According to hybrid DFT (HSE06), monoclinic Cs2Mo3O10 (C2/c) has a theoretical smallest direct gap of 5.15 eV, a theoretical fundamental gap including spin–orbit effects of 5.07 eV, a theoretical density of 3.93 g/cc and an E_compound − E_competing phases of -23 meV atom⁻¹. At the DD-RSH-CAM level, CdCN2 (R-3m) shows a theoretical fundamental gap at the DD-RSH-CAM level of 4.63 eV. According to DFT (PBEsol), orthorhombic CoAs (Pnma) has a theoretical density of 8.65 g/cc, an E_compound − E_competing phases of -71 meV atom⁻¹ and a Fermi-level density of states of 0.63 per eV per atom. Measurements on it find a density of 8.28 g/cm³ (modderite). According to DFT (r2SCAN), LiEu4B3N6 (Im-3m) has a theoretical energy band gap of 0.00 eV.